We ran RPBE on a single Ru adatom on two layers of pseudomorphic Ni on Cu(111) (remark: not checked against measurements; the added element's arrangement is assumed) and found that its surface migration energy by the hopping mechanism, easiest direction is 0.100 eV.
When an isolated Ir adatom on H-covered Ru(0001) (1 ML H, fcc sites) is calculated with RPBE (remark: the same calculation in r2SCAN+rVV10 missed its lab check on barriers; the adatom is metastable, as it's lower once it enters or rearranges the surface; it may sink or react before it hops), the surface migration energy by the hopping mechanism, easiest direction is 1.103 eV.
When a single adatom of Mo on W(110) with one quarter of its top-layer sites taken by Mn is calculated with RPBE (remark: not checked against measurements; the added element's arrangement is assumed), the surface migration energy by the hopping mechanism, easiest direction is 1.009 eV.